Simulation summary

InGaZnO₄ in a low-density amorphous state at 5.24 g/cm³, O atom (bonded to 3 In at 2.12 to 2.15 Å), defect-free, quenched sample 8 by DFT (r2SCAN) (remark: such values missed their lab check; a learned potential made the glass; the sign means little, as η is near 1) -> C_Q(¹⁷O) 2.26 MHz, electric field gradient asymmetry parameter 0.97